DFT results

Q: What does HSE12s give for Al₃Cu₂Y [P6/mmm, No. 191]?
A: The N(E) within ~0.4 eV of EF is 0.231 states/eV per atom.